Simulation summary

OFR2 run on Mo2CoNiGe2 (No. 26) (remark: doubtful: it includes the strain energy of another functional's geometry) finished: excess enthalpy over a mechanical mixture of Pnma MoCoGe and Pnma MoNiGe = 9.762 meV atom⁻¹
SevenNet-0 (machine-learned potential) run on B2 TiRu (Pm-3m), Y substituting for Ru, 1 in 16 finished: substitution energy = 2.8 eV
PBEsol run on Li5AgV2S6Se2 (No. 8) finished: directional harmonic mean hole mass ⟨1/m_h*⟩⁻¹ = 1.553 m_e, optical transition energy (median) = 4.535 eV, excess enthalpy over a mechanical mixture of R3m Ag3VS3Se and R3m Li3VS3Se = -6.053 meV atom⁻¹
LDA run on Nb2Co3Ir3 (Fmmm) (remark: doubtful: it includes the strain energy of another functional's geometry) finished: formation energy from the elements = -0.4 eV/atom
MACE-MPA-0 (machine-learned potential) run on ScMo2In4 (No. 139) finished: arithmetic mean of the Voigt and Reuss shear moduli = 39.10 GPa, VRH Young's modulus = 105.2 GPa, elastic stiffness c11 = 140.0 GPa, elastic stiffness c12 = 110.0 GPa, elastic stiffness c13 = 73.55 GPa, elastic stiffness c33 = 232.0 GPa
HSE06 run on HfCo3Al2 (P-3m1), Zn substituting for Co (next to 4 Al and 4 Hf), 1 in 18 finished: density of electronic states g(E) within roughly 0.4 eV on either side of the Fermi level = 0.283 states/eV per atom, spin polarization ratio near the Fermi energy = 2.10 %, net spin magnetisation per cell = 12.76 Bohr magnetons, largest single-site spin moment (m_max) = 1.308 Bohr magnetons
HSE06 run on Cu3BiSe4 (No. 25) finished: computed band-gap energy = 0.0 eV
r2SCAN run on Ga2Ge2O7 (No. 12), indium-for-germanium substitution (In_{Ge}), 1 in 6 finished: net spin magnetisation per cell = 1 Bohr magnetons, largest single-site spin moment (m_max) = 0.190 Bohr magnetons
HSE06 run on BaAu4As2, (100)-oriented slab, about 12 Å thick (on the ordered crystal's own axes), with Cu for the outermost Au finished: density of electronic states g(E) within roughly 0.2 eV on either side of the Fermi level = 0.270 states/eV per atom
PBEsol run on Ti3ZnCN (No. 164), neutral nitrogen vacancy (V_{N}), 48-atom cell finished: density of electronic states g(E) within roughly 0.4 eV on either side of the Fermi level = 0.522 states/eV per atom
HSE06 run on chalcopyrite CuBSe2, palladium-for-copper substitution (Pd_{Cu}), 6.25% Pd (remark: doubtful) finished: computed largest eigenvalue gap in the neighborhood of the Fermi level = 1.160 eV
PBEsol run on MgCdZr6 (No. 65) finished: formation energy from the elements = 0.0 eV/atom
optPBE-vdW run on Ba2SrMg (No. 123) finished: density of electronic states g(E) within roughly 0.4 eV on either side of the Fermi level = 1.315 states/eV per atom
CHGNet 0.3.0 (machine-learned potential) run on K2Ni3S4(010) surface (No. 70), 5.0 Å film finished: E_surf = 0.4 J m⁻²
r2SCAN run on BaMg2P2O8 (No. 147) finished: formation energy from the elements = -3.0 eV/atom
PBEsol run on NiAu (No. 129) finished: formation energy from the elements = 0.1 eV/atom